{"formula": "monoclinic Ca2Ir2Ge2C", "sg": "C2/m, no. 12", "xc": "r²SCAN", "reflectivity for light of wavelength 450 nm [%]": 42, "reflectivity for light of wavelength 550 nm [%]": 39, "reflectivity for light of wavelength 633 nm [%]": 41, "reflectivity for light of wavelength 650 nm [%]": 41}
{"formula": "tetragonal SrScIn", "sg": "P4/nmm, no. 129", "xc": "r²SCAN", "reflectivity for light of wavelength 450 nm [%]": 50, "reflectivity for light of wavelength 550 nm [%]": 45, "reflectivity for light of wavelength 633 nm [%]": 47, "reflectivity for light of wavelength 650 nm [%]": 47}